Computed values

At the HSE06 level, W3VCN in Imm2 (+3% biaxial strain in the (010) plane) shows a computed electronic band gap of 0.00 eV. According to PBEsol+DMFT, Heusler-type trimanganese silicide (-3.6% uniaxial strain along [001], other dimensions held) has a largest long-lived d-shell local moment in the paramagnetic state of 2.018 μ_B and a max. instantaneous d moment of 2.566 μ_B.